At the DFT-PBEsol level, the (110) facet of Nb5S2 in I4/mmm (film 7.1 angstroms in thickness) shows a theoretical VBM–CBM gap of 0.00 eV. According to HSE12, a (100) film of BaMg2Ge2 (thickness: approx. 9 Å) (remark: doubtful: this k-mesh is coarse for a metal) has an electron work function of 3.02 eV. At the DFT-PBEsol level, AuAg2In in I4/mmm shows a C13 of 100.9 GPa, a C33 of 135.7 GPa, a C44 of 38.31 GPa and a νH of 0.392. At the PET-OMat-S (machine-learned potential) level, Hf3NbN4 in R-3m shows a GH of 131.9 GPa, an E_VRH of 338.6 GPa, a C11 of 426.2 GPa, a C12 of 162.2 GPa, a C13 of 196.3 GPa and a C33 of 380.6 GPa.